We ran HSE06 (VASP, unrelaxed, k points: 2) on Ga substituting for Si in atomic layer 1 (site 1, coordinated by 3 Ti, 2 Ge and 1 Si) in sample 3 of an amorphous Ti0.62(Si,Ge)0.38 contact on Si0.5Ge0.5 and found that its bulk-to-site segregation energy is -0.57 eV and its electron injection barrier shift is 0.041 eV.
When a Σ5(310) grain boundary in Mo with O at interstitial site 1, C at interstitial site 3 and substitutional C at the tight site is calculated with LDA (CP2K, on a learned potential's structure, mesh ang: 28, transmission mesh ang: 130), the specific grain boundary resistance is 2.344 fΩ m².
When Se for Si in plane 3 (site 1, with 3 Ge and 1 Si as neighbours) at a contact of amorphous Ti0.33(Si,Ge)0.67 on Si0.5Ge0.5, sample 4 is calculated with HSE06 + SOC, the bulk-to-site segregation energy is -1.41 eV and the electron injection barrier shift is -0.649 eV.
We ran r²SCAN (VASP, relaxed, force limit: 0.12) on the Si hop via Si(0)–Si(III)–O at the (110) Si/SiO2 boundary (model G, entry no. 7: r_Si–Si = 2.42 Å, θ_Si–O–Si = 128°) strained by -3.0% and found that its activation energy for migration is 1.55 eV.